Simulation summary

According to r²SCAN+rVV10, Ti5In2Bi (100) (#139) (4.2 Å film) has an E_vac − EF of 4.12 eV.
According to optB86b-vdW, D022 WNi3 (100) (3.5 Å film) has an E_vac − EF of 5.18 eV.
At the DFT-PBEsol level, Co7Ni2 (0001) (#162) (12.0 Å film) shows an E_vac − EF of 5.24 eV.
According to r²SCAN+SOC, a (110) slab of ScTe (scandium monotelluride) (#129) (11.3 Å film) has an E_vac − EF of 3.46 eV.